First-principles data

r²SCAN+rVV10 gives SiMe3(NEt2) adsorbed on dried amorphous SiO2, with strained, exposed Si and 1.4 free OH per nm² (not dissociated, surface concentration 0.69E14 cm-2) (remark: this method missed its lab check; one small patch, and a learned potential made the glass; the surface is metastable, as it has a lower form) an adsorption energy, defined as E(adsorbate/surface) − E(surface) − E(free adsorbate) of -1.68 eV.
r²SCAN+rVV10 predicts that trisilylamine adsorbed on bare Si(100), with buckled dimers (p(2×2)) (not dissociated, surface concentration 0.85E14 cm-2) (remark: this method missed its lab check; at best metastable, as a reacted form is lower in r2SCAN+rVV10) has an adsorption energy, defined as E(adsorbate/surface) − E(surface) − E(free adsorbate) of -1.04 eV.